F⁻ + CuH⁺ ion-pair channel of gas-phase CuHF under electron impact by r²SCAN-D4//ωB97X-D3(BJ) (remark: not checked against measurements) => Eth (thermochemical, 0 K) 9.69 eV
monoclinic HfO₂ (P2₁/c), carbon atom occupying an oxygen lattice site neighboring the hydrogen interstitial, oxygen site having 3 hafnium neighbours, mean distance 2.08 Å, excess of spin-up over spin-down worth 0 μB at charge +3 and 1 μB at charge +2, charge +2 relaxed to a metastable form by HISS (remark: it has rearranged away from the named sites; one charge is never the lowest (negative U); such values missed their lab check) => vertical transition energy for radiative electron capture, initial charge state +3 0.20 eV, vertical absorption energy for exciting an electron from the defect at charge +2 to the conduction band 2.62 eV
wurtzite AlN, aluminum on the nitrogen site, charge +3, spin 1/2, about C1 symmetry, nucleus: Al with 3 N at 1.79 to 1.94 Å and 1 Al at 2.31 Å, 2.31 Å from the atom with the most spin by r²SCAN on HSE06 geometries (remark: this charge is never the stable one; the isotropic part lacks core polarization) => a_iso(²⁷Al) 126 MHz, b(²⁷Al) = (A∥ − A_iso)/2 23.3 MHz
Si(100)-2×1 with the dangling bond of every dimer atom saturated by one H, etch step (*Si)2(*SiH)SnF + HF(g) → (*Si)2SnF2 + *SiH2 (HF breaking the Sn-Si dimer bond; Sn in place of the reacting Si atom), 1.18 nm² surface cell by r²SCAN+rVV10 (remark: this method missed its lab check on barriers) => intrinsic activation barrier (referenced to the adsorbed reactants) 1.35 eV, ΔE‡ measured from the separated reactants 0.71 eV, ΔE‡_rev 1.29 eV
splitting of the silicon model compound Si(SiH₃)₂(OH)-SiH₃ at the Si-Si bond by the F⁻ anion in water, associative pathway, 6 additional explicit waters, etchant concentration 1 mol/L by ωB97M-V/C-PCM//B3LYP-D4 (remark: this method missed its lab check) => ΔGRC relative to isolated reactants (T = 25 °C) 12.1 kJ/mol, relative Gibbs energy of TS1 (Si-F formation, 25 °C, separated reactants taken as zero) 47.0 kJ/mol, Gibbs energy change from the separated reactants to the first intermediate (adduct) at 25 °C 28.5 kJ/mol, ΔG(IM2) relative to isolated reactants (bond cleaved, new group on central atom, T = 25 °C) 49.3 kJ/mol, relative Gibbs energy of the post-reaction complex (25 °C, separated reactants as zero) -68.9 kJ/mol
Mg at the Σ3 [11̄0] symmetric tilt grain boundary with (111) boundary plane in bcc Mo, segregant areal density 1.45 nm^-2 by RPBE (remark: the same calculation in r2SCAN missed its lab check) => minimum segregation energy over all sites, relative to the most stable bulk Mo site (negative if bound) -0.57 eV
rock-salt YSe (Fm3̄m), relaxed using the r2SCAN functional by PBEsol + Boltzmann transport with a constant mean free path (remark: not checked against measurements; the lattice has imaginary phonons at 295 K in one or more functionals) => three-axis average of the transverse orbital MR at a field-mean free path product of 100 T nm 0.73 %, three-axis average of the transverse orbital MR at a field-mean free path product of 1000 T nm 13 %, orbital LMR at B × MFP = 100 T nm (mean of three axes) 0.36 %, orbital LMR at B × MFP = 1000 T nm (mean of three axes) 3.1 %
fluorinated anatase TiO2(101), with 10.3 F per nm², reaction Ti(CH3)* + 3 F* → Ti vacancy + TiF3(CH3)(g) at a top Ti atom (originally bonded to 4 O and 2 F), 1.16 nm² cell by RPBE//r²SCAN+rVV10 (remark: not checked against measurements; a state may be metastable) => E_des of the etch product 1.14 eV
interstitial H in amorphous In-Zn-O with an In/Zn atomic ratio of 1/3, -1 charge state, H–Zn bond lengths 1.67 Å and 1.71 Å, shortest H···O distance 2.44 Å by r²SCAN (remark: a learned potential made the glass; this method's wavenumbers just missed their lab check) => wavenumber of the stiffest harmonic H mode 1434 cm^-1, H Bader charge -0.41 e
a 4-atom Sn cluster on monolayer MoS2, lowest form found, unreacted with the surface by HSE06+D3(BJ)//r²SCAN+rVV10 (remark: the same calculation in r2SCAN+rVV10 missed its lab check) => island binding energy per atom with respect to well-separated adatoms (> 0 if bound) 1.31 eV, Eb/n relative to isolated gas-phase atoms (positive = bound) 2.67 eV, E_2 + E_2 − EN (adsorbed clusters, N the total number of atoms) 2.04 eV
Mo on Cu's site in amorphous Cu50Ta50, mean over sites by PBEsol on r²SCAN geometries (remark: not checked against measurements; a learned potential made the glass; only 1 site gave a value; sites were chosen for an easy hop of the host's atom) => migration barrier into a neighboring Cu vacancy 1.02 eV
tetragonal BaTiO₃, sulfur atom occupying an oxygen lattice site, substitutional site 1b, coordination number 2 with Ti ligands, mean bond length at the site 2.05 Å by r²SCAN with HSE06 band edges (remark: the perfect host is probably unstable at 0 K) => upper limit of the stable charge-state range 3 e, lowest charge state that is stable 0.00 e
cubic GaSb, carbon atom occupying a gallium lattice site by DD-RSH-CAM (remark: an unsure finite-size correction; a lower state may be missing; this method missed its lab check on levels) => ZPL (e⁻ capture at q = +1) 0.62 eV, relaxation energy E_rel (electron capture, initial charge +1) 0.08 eV, PL peak position for radiative electron capture by the +1 charge state 0.54 eV, emission FWHM at room temperature for electron capture in charge state +1 0.15 eV
gaseous SnMeCl3, name: trichloro(methyl)tin by ωB97X-D3(BJ) => Hirshfeld charge on Sn 0.56 e, total Hirshfeld charge of the methyl group -0.01 e, net charge on each Cl atom from Hirshfeld population analysis -0.18 e
hydroxylated monoclinic ZrO2(-111), with 4.5 bridging OH per nm², N atom (bonded to 2 C and Si, and to Zr of the surface; one of 2 alike) of intact adsorbed SiMe2(NMe2)2, coverage 0.75 per nm² by PBEsol ΔSCF on r²SCAN+rVV10 geometries (remark: not checked against measurements; a bond of the surface opens) => N 1s XPS chemical shift vs. N bonded to 2 C and one Si in gas-phase BDMADMS 0.18 eV
the aqueous reaction CH3C(O)OOH + SiH(GeH3)3 → CH3COOH + SiH(GeH3)2(OGeH3), undissociated molecules at 1 mol/L in pure water, no explicit solvent by ωB97M-V/C-PCM//B3LYP-D4 (remark: checked against only a few measurements) => ΔrG(25 °C) -406.9 kJ/mol